We ran Boltzmann equation in r2SCAN on wurtsalt ZnZrN$_{2}$ (P3m1) and found that its relative coherence contribution to the lattice thermal conductivity at 300 K (BTE, r2SCAN) is 2.97 %, its ratio of largest to smallest principal lattice thermal conductivity at 300 K from the phonon Boltzmann equation at the r²SCAN level is 1.13, its smallest eigenvalue of the κ$_{L}$ tensor at 300 K (r2SCAN-BTE) is 7.34 W/m-K, its r2SCAN Boltzmann-equation mean phonon linewidth relative to frequency at 300 K is 3.40 % and its average κ$_{L}$ (r2SCAN, 300 K) is 7.97 W/m-K.
When Tl$_{2}$BaTe$_{2}$ (R-3m) is calculated with Boltzmann equation in r2SCAN+rVV10, the relative coherence contribution to the lattice thermal conductivity at 300 K (BTE, r2SCAN) is 12.00 %, the ratio of largest to smallest principal lattice thermal conductivity at 300 K from the phonon Boltzmann equation at the r²SCAN level is 1.17, the smallest eigenvalue of the κ$_{L}$ tensor at 300 K (r2SCAN-BTE) is 1.04 W/m-K, the r2SCAN Boltzmann-equation mean phonon linewidth relative to frequency at 300 K is 3.60 % and the direction-averaged lattice thermal conductivity κ$_{L}$ at 300 K from dispersion-corrected r2SCAN is 1.2 W/m-K.
When CuIn$_{3}$Sb$_{2}$Te$_{2}$ (P-4m2) is calculated with Boltzmann equation in r2SCAN+rVV10, the relative coherence contribution to the lattice thermal conductivity at 300 K (BTE, r2SCAN) is 1.07 %, the ratio of largest to smallest principal lattice thermal conductivity at 300 K from the phonon Boltzmann equation at the r²SCAN level is 1.29, the smallest eigenvalue of the κ$_{L}$ tensor at 300 K (r2SCAN-BTE) is 5.83 W/m-K, the r2SCAN Boltzmann-equation mean phonon linewidth relative to frequency at 300 K is 1.36 % and the direction-averaged lattice thermal conductivity κ$_{L}$ at 300 K from dispersion-corrected r2SCAN is 6.97 W/m-K.
When BaLa$_{2}$PdO$_{5}$ (P4/mbm) is calculated with Boltzmann equation in r2SCAN, the relative coherence contribution to the lattice thermal conductivity at 300 K (BTE, r2SCAN) is 17.02 %, the ratio of largest to smallest principal lattice thermal conductivity at 300 K from the phonon Boltzmann equation at the r²SCAN level is 1.00, the smallest eigenvalue of the κ$_{L}$ tensor at 300 K (r2SCAN-BTE) is 2.58 W/m-K, the average frequency-normalised phonon broadening at 300 K at the r2SCAN level is 2.9 % and the Tr(κ$_{L}$)/3 at 300 K from DFT (r2SCAN) and the Boltzmann transport equation is 2.58 W/m-K.
We ran Boltzmann equation in r2SCAN on Bi2Si3O9 (P63/m) and found that its relative coherence contribution to the lattice thermal conductivity at 300 K (BTE, r2SCAN) is 10.88 %, its ratio of largest to smallest principal lattice thermal conductivity at 300 K from the phonon Boltzmann equation at the r²SCAN level is 1.12, its smallest eigenvalue of the κ$_{L}$ tensor at 300 K (r2SCAN-BTE) is 2.49 W/m-K, its r2SCAN Boltzmann-equation mean phonon linewidth relative to frequency at 300 K is 2.21 % and its Tr(κ$_{L}$)/3 at 300 K from DFT (r2SCAN) and the Boltzmann transport equation is 2.69 W/m-K.
Experiment gives Al5O6(BO3) (Cmc21) a thermal conductivity of 4.96 W/(m K) (ceramic, 298 K, 99% dense). We ran Boltzmann equation in r2SCAN on mullite-type Al$_{5}$O$_{6}$(BO$_{3}$) and found that its relative coherence contribution to the lattice thermal conductivity at 300 K (BTE, r2SCAN) is 8.00 %, its ratio of largest to smallest principal lattice thermal conductivity at 300 K from the phonon Boltzmann equation at the r²SCAN level is 1.69, its smallest eigenvalue of the κ$_{L}$ tensor at 300 K (r2SCAN-BTE) is 6.85 W/m-K, its r2SCAN Boltzmann-equation mean phonon linewidth relative to frequency at 300 K is 1.10 % and its average κ$_{L}$ (r2SCAN, 300 K) is 9.2 W/m-K.
We ran Boltzmann equation in r2SCAN on orthorhombic magnesium germanium nitride and found that its relative coherence contribution to the lattice thermal conductivity at 300 K (BTE, r2SCAN) is 0.00 %, its ratio of largest to smallest principal lattice thermal conductivity at 300 K from the phonon Boltzmann equation at the r²SCAN level is 1.08, its smallest eigenvalue of the κ$_{L}$ tensor at 300 K (r2SCAN-BTE) is 62.58 W/m-K, its average frequency-normalised phonon broadening at 300 K at the r2SCAN level is 0.4 % and its average κ$_{L}$ (r2SCAN, 300 K) is 65.4 W/m-K.
When CuGeAsTe (R3m) is calculated with Boltzmann equation in r2SCAN, the relative coherence contribution to the lattice thermal conductivity at 300 K (BTE, r2SCAN) is 0.39 % and the r2SCAN Boltzmann-equation mean phonon linewidth relative to frequency at 300 K is 0.83 %.
We ran Boltzmann equation in r2SCAN on Ca4Sb2Te (I-42d) and found that its relative coherence contribution to the lattice thermal conductivity at 300 K (BTE, r2SCAN) is 13.45 %, its ratio of largest to smallest principal lattice thermal conductivity at 300 K from the phonon Boltzmann equation at the r²SCAN level is 1.14, its smallest eigenvalue of the κ$_{L}$ tensor at 300 K (r2SCAN-BTE) is 1.47 W/m-K, its r2SCAN Boltzmann-equation mean phonon linewidth relative to frequency at 300 K is 2.13 % and its average κ$_{L}$ (r2SCAN, 300 K) is 1.54 W/m-K.
When Sr$_{3}$P$_{4}$ (Fdd2) is calculated with Boltzmann equation in r2SCAN+rVV10, the relative coherence contribution to the lattice thermal conductivity at 300 K (BTE, r2SCAN) is 5.55 %, the ratio of largest to smallest principal lattice thermal conductivity at 300 K from the phonon Boltzmann equation at the r²SCAN level is 1.30, the smallest eigenvalue of the κ$_{L}$ tensor at 300 K (r2SCAN-BTE) is 2.32 W/m-K, the r2SCAN Boltzmann-equation mean phonon linewidth relative to frequency at 300 K is 2.19 % and the Tr(κ$_{L}$)/3 at 300 K from DFT (r2SCAN) and the Boltzmann transport equation is 2.70 W/m-K.
When BeGaAlTe$_{4}$ (I-4) is calculated with Boltzmann equation in r2SCAN, the relative coherence contribution to the lattice thermal conductivity at 300 K (BTE, r2SCAN) is 0.41 %, the ratio of largest to smallest principal lattice thermal conductivity at 300 K from the phonon Boltzmann equation at the r²SCAN level is 1.06, the smallest eigenvalue of the κ$_{L}$ tensor at 300 K (r2SCAN-BTE) is 8.28 W/m-K, the average frequency-normalised phonon broadening at 300 K at the r2SCAN level is 0.6 % and the average κ$_{L}$ (r2SCAN, 300 K) is 8.44 W/m-K.
When Hf(CN$_{2}$)$_{2}$ (hafnium carbodiimide) (Pbcn) is calculated with Boltzmann equation in r2SCAN, the relative coherence contribution to the lattice thermal conductivity at 300 K (BTE, r2SCAN) is 18.79 %, the ratio of largest to smallest principal lattice thermal conductivity at 300 K from the phonon Boltzmann equation at the r²SCAN level is 1.96, the smallest eigenvalue of the κ$_{L}$ tensor at 300 K (r2SCAN-BTE) is 1.41 W/m-K, the r2SCAN Boltzmann-equation mean phonon linewidth relative to frequency at 300 K is 3.69 % and the average κ$_{L}$ (r2SCAN, 300 K) is 1.9 W/m-K.